We ran HSE06+D3 on chlorothiazide form I (C7H6ClN3O4S2) (ε_biax = +1.5% in the (001) plane) (remark: doubtful: two programs disagree under rVV10) and found that its electron effective mass m* is 4.76 mₑ.